DFT results

r²SCAN predicts that Ag₂B₂SeTe₃ (#5) (+3% equibiaxial strain in (001), other strain components zero) has an average distance from each atom to its closest neighbor of 2.365 Å, a smallest first-neighbour distance of boron of 2.114 Å and a maximum first-shell B–neighbour separation r_max of 2.356 Å. r²SCAN gives mercury gallium sulfide (HgGaS₂) (#140) (lattice parameters set to InGaS₂ values) an average distance from each atom to its closest neighbor of 2.456 Å and an average of the 6 shortest interatomic distances from the Hg site of 2.970 Å. r²SCAN predicts that intermetallic V₂Ru (#164) (lattice parameters set to Ta₂Ru values) has an average distance from each atom to its closest neighbor of 2.733 Å and an average of the 8 shortest interatomic distances from the V site of 2.765 Å. r²SCAN predicts that rubidium silver hydride (RbAg₂H₃) (#71) (lattice parameters set to RbNa₂H₃ values) has an average distance from each atom to its closest neighbor of 2.171 Å and an average of the 5 shortest interatomic distances from the Ag site of 2.318 Å. r²SCAN gives silicon (#12) ([100] axis strained by +2%, remaining dimensions unchanged) an average distance from each atom to its closest neighbor of 2.349 Å, a smallest first-neighbour distance of silicon of 2.320 Å and a maximum first-shell Si–neighbour separation r_max of 2.438 Å. GGA-PBEsol predicts that lanthanum gold fluoride (LaAuF₆) (#225) has an average distance from each atom to its closest neighbor of 2.131 Å, an a of 8.797 Å and an average of the 6 shortest interatomic distances from the La site of 2.291 Å. HSE06 gives ordered Mg₀.₂₅Cd₀.₇₅Te (#25) (+2.4% [001]/[010] shear strain) an average distance from each atom to its closest neighbor of 2.816 Å, a smallest first-neighbour distance of tellurium of 2.791 Å and a maximum first-shell Te–neighbour separation r_max of 2.852 Å. HSE06 gives ZnTeO4 (P2/c) (+3.6% biaxial strain in the (010) plane, other dimensions held) an average distance from each atom to its closest neighbor of 1.943 Å, a smallest first-neighbour distance of oxygen of 1.869 Å and a maximum first-shell O–neighbour separation r_max of 2.320 Å. r²SCAN gives Al₂As₃In₃Sb₂ (#160) (+3% equibiaxial strain in (10-10), other strain components zero) an average distance from each atom to its closest neighbor of 2.647 Å, a smallest first-neighbour distance of arsenic of 2.508 Å and a maximum first-shell As–neighbour separation r_max of 2.724 Å. r²SCAN predicts that BeO (P42/mnm) (+4.5% uniaxial strain along [100], other dimensions held) has an average distance from each atom to its closest neighbor of 1.632 Å, a smallest first-neighbour distance of beryllium of 1.632 Å and a maximum first-shell Be–neighbour separation r_max of 1.720 Å. HSE06 gives NaNbF6 (Fm-3m) (on the lattice of InNbF6) an average distance from each atom to its closest neighbor of 2.018 Å and an average of the 6 shortest interatomic distances from the Na site of 2.806 Å. r²SCAN predicts that Ca2H2BrI (P4mm) (on the lattice of Sr2H2BrI) has an average distance from each atom to its closest neighbor of 2.693 Å and an average of the 4 shortest interatomic distances from the Ca site of 2.412 Å. r²SCAN gives SnPbSi (P3m1) (on the lattice of SnGeSi) an average distance from each atom to its closest neighbor of 2.476 Å and an average of the 4 shortest interatomic distances from the Pb site of 2.626 Å. r²SCAN gives YSH (P-6m2) (+1.6% biaxial strain in the (11-20) plane, other dimensions held) an average distance from each atom to its closest neighbor of 2.410 Å, a smallest first-neighbour distance of sulfur of 2.885 Å and a maximum first-shell S–neighbour separation r_max of 2.909 Å. r²SCAN gives GeO₈SrTa₂ (#12) (lattice parameters set to SrGeV₂O₈ values) an average distance from each atom to its closest neighbor of 1.888 Å and an average of the 4 shortest interatomic distances from the Ta site of 1.844 Å. r²SCAN gives barium ruthenium arsenide (BaRuAs) (#129) (+2% equibiaxial strain in (001), other strain components zero) an average distance from each atom to its closest neighbor of 2.774 Å, a smallest first-neighbour distance of ruthenium of 2.459 Å and a maximum first-shell Ru–neighbour separation r_max of 2.459 Å.